Computed values

GaAl5 (space group C2/m); GGA-PBEsol; lattice constant a 12.38 Å; density 3.469 g/cm³; mean distance to the nearest neighbour 2.791 Å; β of the conventional cell 103.4 °